Formula  Symmetry  System  Method  ΔHf of the defect at EF = E_VBM + Eg/2 in its most favorable growth limit [eV]
MgHfI3Cl3  R3  S on Cl's site  the study of a defect (r²SCAN+rVV10, against HSE06's band edges, with one trapped carrier's self-interaction removed)  1.80